Calculated properties

MnCdAl4O8 [F-43m] was studied in MACE-MPA-0 (machine-learned potential), where its volume per atom equals 11 Å³ per atom.

Within PBEsol+DMFT, LuVO₃ perovskite is found to have a largest paramagnetic-state d-shell local moment at long times of 1.919 Bohr magnetons and a highest instantaneous on-site magnetic moment of the d electrons of 2.137 Bohr magnetons.

Ca₅Au₄Ge [P4/mmm] was studied in r2SCAN meta-GGA, where its volume per atom equals 23 Å³ per atom.

CsGaBiH [P3m1] was studied in r2SCAN meta-GGA, where its bulk modulus equals 23 GPa.